Calculated properties

PBE0 predicts that scandium aluminate (ScAlO3) (R32) (+2% biaxial strain in the (0001) plane) has a calculated band-gap energy of 6.59 eV. HSE06 gives ordered W0.5Mo0.5SeTe (P3m1) (at 4.5 GPa) a calculated band-gap energy of 0.76 eV. PBE predicts that Sc4AlN5 (R-3m) (-1.2% biaxial strain in the (0001) plane) has a calculated band-gap energy of 0.22 eV. GLLB-SC gives MgScS2I (I-4m2) (+1.5% biaxial strain in the (001) plane, other dimensions held) a calculated band-gap energy of 4.02 eV.